W substituting for Zr in ZrS (P4/nmm) (1 in 16) was studied in r2SCAN, where its D(E) averaged from about 0.4 eV below to about 0.4 eV above EF equals 0.481 states/eV per atom.
Within r2SCAN+rVV10, a neutral H interstitial in MgHfNi4 (F-43m) (24-atom cell) is found to have a D(E) averaged from about 0.4 eV below to about 0.4 eV above EF of 0.686 states/eV per atom.
Within PBEsol, FePd2Ni5 (Pbam, no. 55) is found to have a D(E) averaged from about 0.4 eV below to about 0.4 eV above EF of 1.175 states/eV per atom, a spin polarization near the Fermi level of -54.78 % and a max. atomic spin moment ms of 2.960 Bohr magnetons.
Within LDA, Li2CuAs (P-3m1, no. 164) is found to have a D(E) averaged from about 0.4 eV below to about 0.4 eV above EF of 0.066 states/eV per atom.
Be6NiZn (R-3m, no. 166) was studied in r2SCAN+rVV10, where its D(E) averaged from about 0.4 eV below to about 0.4 eV above EF equals 0.189 states/eV per atom.
Within r2SCAN, a neutral tungsten antisite on the tin site (next to 5 S and 1 Se) in WSn3S5Se3 (Cm, no. 8) (simulation box of 24 atoms) is found to have a D(E) averaged from about 0.4 eV below to about 0.4 eV above EF of 0.219 states/eV per atom.
A neutral oxygen-site vacancy (site 1 of 2) in CsCo3O6 (C2/m, no. 12) (simulation box of 30 atoms) was studied in PBEsol, where its D(E) averaged from about 0.4 eV below to about 0.4 eV above EF equals 0.736 states/eV per atom, its spin polarization near the Fermi level equals -52.02 %, its total spin moment ms of the cell equals 5.992 Bohr magnetons and its max. atomic spin moment ms equals 0.595 Bohr magnetons.
A boron atom occupying a carbon lattice site in Cr4AuGaC2 (P-6m2, no. 187) (1 out of 8) was studied in PBEsol (remark: doubtful: the cells may be in different spin or electronic states, so their differences needn't come from the stated change), where its D(E) averaged from about 0.4 eV below to about 0.4 eV above EF equals 0.956 states/eV per atom.
A neutral palladium antisite on the titanium site in MgTiPd (P4/nmm, no. 129) (simulation box of 54 atoms) was studied in HSE06, where its D(E) averaged from about 0.4 eV below to about 0.4 eV above EF equals 0.402 states/eV per atom.
La4Pt2Pd6Al7Ni (P-42m, no. 111) (dopants on mutually distant sites) was studied in PBEsol, where its D(E) averaged from about 0.4 eV below to about 0.4 eV above EF equals 0.716 states/eV per atom.
A neutral bromine-site vacancy (site 3 of 4) in TcBr3 (Pmmn, no. 59) (simulation box of 32 atoms) was studied in r2SCAN+rVV10, where its D(E) averaged from about 0.4 eV below to about 0.4 eV above EF equals 0.843 states/eV per atom.
Mn6BGe2 (P-62m) was studied in r2SCAN, where its D(E) averaged from about 0.4 eV below to about 0.4 eV above EF equals 0.479 states/eV per atom, its spin polarization near the Fermi level equals -35.37 % and its max. atomic spin moment ms equals 3.369 Bohr magnetons.
Ni substituting for Pd in PdAu2Sn3 (R-3c) (1 in 4) was studied in r2SCAN+rVV10, where its D(E) averaged from about 0.4 eV below to about 0.4 eV above EF equals 0.352 states/eV per atom.
A neutral thorium antisite on the palladium site in Th2Pd2In (P4/mbm, no. 127) (simulation box of 30 atoms) was studied in PBEsol, where its D(E) averaged from about 0.4 eV below to about 0.4 eV above EF equals 0.759 states/eV per atom.
TaTiCu3Ga (Amm2, no. 38) was studied in HSE06, where its D(E) averaged from about 0.4 eV below to about 0.4 eV above EF equals 0.650 states/eV per atom and its energy relative to the composition-weighted average of Ti2Cu3Ga and Ta2Cu3Ga in their Cmmm forms equals 58.05 meV/atom.
Nb5W (Cmmm) was studied in OFR2, where its D(E) averaged from about 0.4 eV below to about 0.4 eV above EF equals 1.226 states/eV per atom.
Within PBEsol, a zinc atom occupying a platinum lattice site in CaPtIn5 (P4/mmm, no. 123) (1 out of 4) is found to have a D(E) averaged from about 0.4 eV below to about 0.4 eV above EF of 0.385 states/eV per atom.
Within rev-vdW-DF2, a neutral carbon-site vacancy (next to 3 Al and 3 Ta) in Al4Ta2C5 (C2/m, no. 12) (simulation box of 33 atoms) is found to have a D(E) averaged from about 0.4 eV below to about 0.4 eV above EF of 0.144 states/eV per atom.
A neutral manganese-site vacancy (next to 2 Co, 8 Mn and 2 Pt) in Mn6CoPt (P4/mmm, no. 123) (simulation box of 32 atoms) was studied in BEEF-vdW (remark: doubtful: the cells may be in different spin or electronic states, so their differences needn't come from the stated change), where its D(E) averaged from about 0.4 eV below to about 0.4 eV above EF equals 0.961 states/eV per atom, its spin polarization near the Fermi level equals -8.72 %, its total spin moment ms of the cell equals 10.97 Bohr magnetons and its max. atomic spin moment ms equals 2.545 Bohr magnetons.
Within PBEsol, YScAgCu (P4mm, no. 99) is found to have a D(E) averaged from about 0.4 eV below to about 0.4 eV above EF of 0.842 states/eV per atom.
An yttrium atom occupying a calcium lattice site in Ca2Pd3Al4Ge (P-4m2, no. 115) (1 out of 8) was studied in HSE06, where its D(E) averaged from about 0.4 eV below to about 0.4 eV above EF equals 0.380 states/eV per atom.
V3MnRe2Co3Pt3 (P-1) was studied in r2SCAN (remark: doubtful), where its D(E) averaged from about 0.4 eV below to about 0.4 eV above EF equals 0.750 states/eV per atom, its spin polarization near the Fermi level equals -18.56 %, its Hill-averaged shear modulus GH equals 123.3 GPa, its Hill-averaged Young's modulus equals 309.1 GPa, its max. atomic spin moment ms equals 3.579 Bohr magnetons and its energy relative to the composition-weighted average of VMnCoPt and VReCoPt in their Pmmm forms equals -3.774 meV/atom.
Within r2SCAN, a palladium atom occupying a silver lattice site (14-fold site) in SrAg6Sn2 (P4/mmm, no. 123) (1 out of 24) is found to have a D(E) averaged from about 0.4 eV below to about 0.4 eV above EF of 0.290 states/eV per atom.
Within PBEsol, a niobium atom occupying a titanium lattice site in Ti2In5 (P4/mbm, no. 127) (1 out of 8) is found to have a D(E) averaged from about 0.4 eV below to about 0.4 eV above EF of 0.622 states/eV per atom.